First-principles data

We ran LDA on scandium sulfide (Sc₃S₄) (space group Cmmm) and found that its bulk modulus is 88 GPa.